Formula, Space group, Functional, Energy of mixing from CsK2At3 and CsRb2At3 in the P-3m1 structure [meV/atom]
CsRbKAt3, C2/m, hybrid DFT (HSE06), 1.778